First-principles data

When Au2Al2C3 [#160] is calculated with PBEsol, the volume is 13.2 Å^3/atom.

We ran MACE-MPA-0 (machine-learned potential) on La5Nb2O12 [#12] (+0.75% strain applied along the [100] axis) and found that its volume is 15.8 Å^3/atom.